Ti-substituted α-Ga₂O₃ (R-3c) ([Ti] = 1.3×10²¹ cm⁻³, 3.12% of Ga sites), periodic array of neutral dopants, undoped r2SCAN lattice, site symmetry 1, no SOC by LAK on r2SCAN geometries (remark: not checked against measurements; another form is close in energy, and other methods may prefer it) -> mean energy of the second-lowest minority-spin Ti d level in the conduction band above the valence band edge 6.51 eV, minimum of the second-lowest minority-spin Ti d-derived conduction-band level relative to the valence band maximum 6.44 eV, top of the second-lowest minority-channel Ti d-like state in the conduction band above the VB edge 6.56 eV, occupancy of the second-lowest spin-minority Ti d band inside the conduction band 0.0 %, percentage of the second-lowest minority-spin Ti d level in the conduction band localized on Ti 75 %